{"compound": "BSb", "system": "(110) film, about 8 Å thick, with P for the outermost Sb", "method": "DFT (PBE)", "average nearest-neighbor distance ⟨dNN⟩ [angstrom]": 2.048, "out-of-plane distance between the outermost atoms [angstrom]": 4.920, "dNN between a substituted site and the rest of the film [angstrom]": 1.957}
{"compound": "orthorhombic TiSiO₄", "space_group": "Cmmm", "system": "(010)-oriented surface, thickness t = 6.4 Å", "method": "DFT (PBE)", "average nearest-neighbor distance ⟨dNN⟩ [angstrom]": 1.794, "film thickness measured between the outermost atomic centers [angstrom]": 5.729, "minimum atomic pair distance r_min [angstrom]": 1.692}
{"compound": "rutile RuO₂", "system": "(001)-oriented surface, thickness t = 10.8 Å", "method": "DFT (PBEsol)", "average nearest-neighbor distance ⟨dNN⟩ [angstrom]": 1.895, "film thickness measured between the outermost atomic centers [angstrom]": 9.121, "minimum atomic pair distance r_min [angstrom]": 1.822}
{"compound": "MgBi", "system": "(11-20) film, about 9 Å thick, with Pb for the outermost Mg", "method": "DFT (PBEsol)", "average nearest-neighbor distance ⟨dNN⟩ [angstrom]": 3.138, "out-of-plane distance between the outermost atoms [angstrom]": 8.207, "dNN between a substituted site and the rest of the film [angstrom]": 3.218}
{"compound": "fluorite-type PtIn₂", "system": "(110)-oriented surface, thickness t = 4.5 Å", "method": "DFT (PBEsol)", "average nearest-neighbor distance ⟨dNN⟩ [angstrom]": 2.725, "film thickness measured between the outermost atomic centers [angstrom]": 2.450, "minimum atomic pair distance r_min [angstrom]": 2.725}
{"compound": "orthorhombic Ta₂WCN₂", "space_group": "Amm2", "system": "(010)-oriented surface, thickness t = 8.8 Å", "method": "DFT (PBEsol)", "average nearest-neighbor distance ⟨dNN⟩ [angstrom]": 2.142, "film thickness measured between the outermost atomic centers [angstrom]": 7.141, "minimum atomic pair distance r_min [angstrom]": 2.076}
{"compound": "zabuyelite (Li₂CO₃)", "space_group": "C2/c", "system": "(001)-oriented surface, thickness t = 8.4 Å", "method": "DFT (PBEsol)", "average nearest-neighbor distance ⟨dNN⟩ [angstrom]": 1.487, "film thickness measured between the outermost atomic centers [angstrom]": 5.979, "minimum atomic pair distance r_min [angstrom]": 1.284}
{"compound": "trigonal Be₂BiI", "space_group": "P3m1", "system": "(11-20)-oriented surface, thickness t = 4.1 Å", "method": "DFT (PBEsol)", "remark": "doubtful: the cells may differ in a second way, such as a distortion that only some of them made, so their differences needn't come from the stated change", "average nearest-neighbor distance ⟨dNN⟩ [angstrom]": 2.400, "film thickness measured between the outermost atomic centers [angstrom]": 3.236, "minimum atomic pair distance r_min [angstrom]": 2.386}
{"compound": "monoclinic CsGaSe₃", "space_group": "P2₁/c", "system": "(010)-oriented surface, thickness t = 12.8 Å", "method": "DFT (PBEsol)", "average nearest-neighbor distance ⟨dNN⟩ [angstrom]": 2.629, "film thickness measured between the outermost atomic centers [angstrom]": 11.10, "minimum atomic pair distance r_min [angstrom]": 2.377}
{"compound": "rhombohedral NaCrSe₂", "space_group": "R-3m", "system": "(11-20)-oriented surface, thickness t = 7.3 Å", "method": "r2SCAN meta-GGA", "average nearest-neighbor distance ⟨dNN⟩ [angstrom]": 2.568, "film thickness measured between the outermost atomic centers [angstrom]": 5.816, "minimum atomic pair distance r_min [angstrom]": 2.418}
{"compound": "rhombohedral ordered Cd₀.₄Hg₀.₄Zn₀.₂Te", "space_group": "R3m", "system": "(11-20)-oriented surface, thickness t = 9.3 Å", "method": "DFT (PBE)", "average nearest-neighbor distance ⟨dNN⟩ [angstrom]": 2.764, "film thickness measured between the outermost atomic centers [angstrom]": 7.674, "minimum atomic pair distance r_min [angstrom]": 2.635}
{"compound": "L10 FeNi", "space_group": "P4/mmm", "system": "(110)-oriented surface, thickness t = 3.5 Å", "method": "DFT (PBEsol)", "average nearest-neighbor distance ⟨dNN⟩ [angstrom]": 2.395, "film thickness measured between the outermost atomic centers [angstrom]": 1.701, "minimum atomic pair distance r_min [angstrom]": 2.373}
{"compound": "monoclinic BiSb₃Se₂Te₄", "space_group": "Pm", "system": "2D sheet, layer count 1", "method": "PBE+D3(BJ)", "average nearest-neighbor distance ⟨dNN⟩ [angstrom]": 2.942, "out-of-plane distance between the outermost atoms [angstrom]": 7.354, "length of lattice vector a [angstrom]": 4.183, "length of lattice vector b [angstrom]": 7.260}
{"compound": "ε-GaTe", "space_group": "P-6m2", "system": "2D sheet, number of layers: 2", "method": "PBE+D3(BJ)", "average nearest-neighbor distance ⟨dNN⟩ [angstrom]": 2.565, "out-of-plane distance between the outermost atoms [angstrom]": 13.32, "average interlayer spacing [angstrom]": 8.303}
{"compound": "TiAl", "space_group": "C2/m", "system": "(010) surface, 4.4 Å film", "method": "DFT (PBEsol)", "average nearest-neighbor distance ⟨dNN⟩ [angstrom]": 2.640, "film thickness measured between the outermost atomic centers [angstrom]": 2.875, "minimum atomic pair distance r_min [angstrom]": 2.591}
{"compound": "monoclinic WGeSi", "space_group": "C2/m", "system": "(001)-oriented surface, thickness t = 6.1 Å", "method": "DFT (PBE)", "average nearest-neighbor distance ⟨dNN⟩ [angstrom]": 2.617, "film thickness measured between the outermost atomic centers [angstrom]": 4.950, "minimum atomic pair distance r_min [angstrom]": 2.597}
{"compound": "orthorhombic FeCo₃", "space_group": "Pmmm", "system": "(110)-oriented surface, thickness t = 4.0 Å", "method": "DFT (PBEsol)", "average nearest-neighbor distance ⟨dNN⟩ [angstrom]": 2.373, "film thickness measured between the outermost atomic centers [angstrom]": 2.092, "minimum atomic pair distance r_min [angstrom]": 2.348}
{"compound": "orthorhombic BaSi", "space_group": "Cmcm", "system": "(001)-oriented surface, thickness t = 6.2 Å", "method": "DFT (PBE)", "average nearest-neighbor distance ⟨dNN⟩ [angstrom]": 2.882, "film thickness measured between the outermost atomic centers [angstrom]": 4.687, "minimum atomic pair distance r_min [angstrom]": 2.377}
{"compound": "trigonal Cr₂NCl", "space_group": "P3m1", "system": "(11-20)-oriented surface, thickness t = 7.8 Å", "method": "DFT (PBEsol)", "remark": "doubtful", "average nearest-neighbor distance ⟨dNN⟩ [angstrom]": 1.913, "film thickness measured between the outermost atomic centers [angstrom]": 8.341, "minimum atomic pair distance r_min [angstrom]": 1.710}
{"compound": "rhombohedral Li₂NbBiO₆", "space_group": "R-3", "system": "(11-20)-oriented surface, thickness t = 7.8 Å", "method": "DFT (PBEsol)", "average nearest-neighbor distance ⟨dNN⟩ [angstrom]": 1.938, "film thickness measured between the outermost atomic centers [angstrom]": 7.125, "minimum atomic pair distance r_min [angstrom]": 1.769}
{"compound": "rhombohedral PbCdTe₂", "space_group": "R-3m", "system": "(11-20)-oriented surface, thickness t = 4.4 Å", "method": "DFT-LDA", "average nearest-neighbor distance ⟨dNN⟩ [angstrom]": 2.803, "film thickness measured between the outermost atomic centers [angstrom]": 2.400, "minimum atomic pair distance r_min [angstrom]": 2.754}
{"compound": "W4Mo", "space_group": "Fmmm", "system": "(010) surface, 9.0 Å film", "method": "DFT (PBE)", "average nearest-neighbor distance ⟨dNN⟩ [angstrom]": 2.690, "film thickness measured between the outermost atomic centers [angstrom]": 6.614, "minimum atomic pair distance r_min [angstrom]": 2.681}
{"compound": "Zr3SeS5", "system": "sheet", "method": "DFT (PBEsol)", "average nearest-neighbor distance ⟨dNN⟩ [angstrom]": 2.562, "out-of-plane distance between the outermost atoms [angstrom]": 3.071, "length of lattice vector a [angstrom]": 6.321, "mean bond length at the Se site for 3-fold coordination [angstrom]": 2.685, "mean bond length at the S site for 3-fold coordination [angstrom]": 2.548}
{"compound": "layered hexagonal AlN", "space_group": "P6₃/mmc", "system": "(0001)-oriented surface, thickness t = 10.4 Å", "method": "DFT (PBE)", "average nearest-neighbor distance ⟨dNN⟩ [angstrom]": 1.915, "film thickness measured between the outermost atomic centers [angstrom]": 8.472, "minimum atomic pair distance r_min [angstrom]": 1.914}